a-SiO2 with OH coverage of 4.1 nm⁻², surface O atom (bonded to Si, and to N of the adsorbate; 0.4 Å below the adsorbate-free surface's top heavy atom) beside reacted NH (turned into NH2 (with H from the slab, on O)), areal coverage of 0.69 per square nanometer / r2SCAN+rVV10 (remark: one small patch, and a learned potential made the glass; the surface is metastable, as it has a lower form; other products may be lower) / bonded O–Si distance: 1.64 Å / O–N bond length to the adsorbate: 1.46 Å